Calculated properties

At the r²SCAN+rVV10 level, a shorted capacitor of wurtzite Al0.67Sc0.33N (0001) between SrO-ended SrNbO3(001) electrodes (8 cation planes thick, ordered alloy with zigzag chains of the rarer cation, cubic perovskite SrNbO3 strained to fit the film, abrupt single-domain model) (remark: not checked against measurements) shows a lower principal epitaxial strain of the electrode on the film (tensile positive) of -1.0 % and a higher principal misfit strain in the electrode fitted to the film (+ tensile, − compressive) of 3.4 %.
According to r²SCAN+rVV10, Et2S adsorbed on bare Cu(111) (not dissociated, surface concentration 1.14E14 cm-2) has an adsorbate net charge from Bader analysis of 0.04 e and a Δφ upon adsorption of -1.58 eV.
At the HISS level, extra H atom at an interstitial site near the amorphous ZrO2/amorphous Al2O3 interface (on the a-Al2O3 side, 0.6 Å from interface 1, bonds: 1 O at charge +1, 2 Zr at charge -1) (remark: one site in one model; the same calculation in HSE06 missed its lab check) shows a +1/-1 trap level above the valence band edge of amorphous ZrO2 of 4.35 eV.
According to DFT-PBEsol, the band of the rock of CH2 bonded to C and N (mixed with the rock of CH3 bonded to C; the lower in wavenumber of 2 such; 3 modes per cell) at the reacting site before the step O-H* + O-Hf(NEtMe)3* → (O)2Hf(NEtMe)2* + HNEtMe (earlier: Hf(NEtMe)4 binds at O-H and loses NEtMe as HNEtMe) on a-SiO2 terminated by OH at an areal density of 4.1 nm⁻² (cell covering 1.5 square nanometres) (remark: such values missed their lab check in r2SCAN+rVV10; one small patch, and a learned potential made the glass) has an intensity-weighted harmonic frequency ΣI_iω_i/ΣI_i of 761 cm⁻¹.
At the r²SCAN+rVV10 level, the Co monomer on Ru(0001) with a quarter of the first-layer atoms replaced by Ta (remark: this method missed its lab check on metal adatoms; the added element's arrangement is assumed) shows an adsorption energy relative to the free atom (negative = bound) of -4.398 eV.
At the LAK on r²SCAN geometries level, an O atom (neighbours Zn at 1.89 Å (which has 3 O), In at 2.10 Å (4 O), In at 2.13 Å (5 O); 2.67 Å from the defect) at an O vacancy holding two H (charge +1; as H2; the missing O was bonded to 2 In, 1 Ga and 1 Zn; nearest metals Zn at 2.2 Å, Ga at 2.3 Å, In at 2.6 Å, In at 2.6 Å and Ga at 3.2 Å) in underdense amorphous InGaZnO4 of density 4.75 g/cm³ (remark: a learned potential made the glass; this form is never the stable one in HSE06) shows a s-like net spin within the atom's PAW radius of 0.007 electrons and a p component of the local spin magnetization in the PAW sphere of 0.058 electrons.
According to r²SCAN+rVV10, atomic F adsorbed on hydroxylated bixbyite In2O3(111), with 3.4 bridging OH per nm² (coverage 0.56 per nm²) (remark: the gap nearly closes, so it's sensitive to the cell and method) has a closest bonding distance of adsorbate F to surface In of 2.04 Å and a closest H···F hydrogen-bonding contact, surface O-H as donor of 1.74 Å.
According to r²SCAN+rVV10//rev-vdW-DF2, Al(acac) adsorbed on Al/Rh-terminated RhAl(110) (acac: acetylacetonate) (remark: the same calculation in rev-vdW-DF2 missed its lab check) has an E_form using solid Al and CH4, H2O and H2 gases as references of 2.41 eV.
At the B3LYP-D4/C-PCM level, the third transition state in the aqueous cleavage of the Si-N bond of Si(OH)2-NH in the ring Si(OH)2NH(SiH2NH)3 (a cluster model of silicon nitride) by F⁻ (3 further explicit waters, etchant at 1 mol/L, associative path; at this point: Si-N breaks and H transfer) shows a length of the Si–N bond to the leaving group of 2.101 Å and an imaginary frequency magnitude of 752 cm⁻¹.
At the DFT (LDA) level, In-doped wurtzite AlN with In on 16.7% of cation sites (Al40In8N48 SQS (one configuration), (0001) film strained biaxially by +3%, homogeneous +P to -P or reverse switching through the layered hexagonal structure) (remark: not checked against measurements) shows a polarisation switching barrier of 279.3 meV per formula unit, a ΔE(reversed − initial), same dopant site occupancy of 0.1 meV per formula unit and a half the switched polarization along c of 117.9 μC/cm².
At the RPBE//rev-vdW-DF2 level, the NO adlayer on the Al-terminated Al3Ti(110) surface (1.4 nm² of surface per periodic cell) (remark: not checked against measurements; the surface itself rearranges) shows an average adsorption energy per adsorbate at a coverage of 4.3 nm⁻² (negative if bound) of -2.04 eV.
According to HSE06 on r²SCAN geometries, a Ga atom (bonded to 4 O; to 5 O without the defect; 2.38 Å from the defect) at an O vacancy holding two H (charge +2; as one H on metal and a hydroxyl; the missing O was bonded to 3 In and 1 Ga; nearest metals In at 2.2 Å, In at 2.2 Å, In at 2.3 Å, Ga at 2.4 Å and In at 3.1 Å) in amorphous In-Ga-Zn oxide (In:Ga:Zn = 4:1:1) (remark: such values missed their lab check; a learned potential made the glass; the sign means little, as η is near 1) has a C_Q (e²qQ/h) of ⁷¹Ga of 13.5 MHz.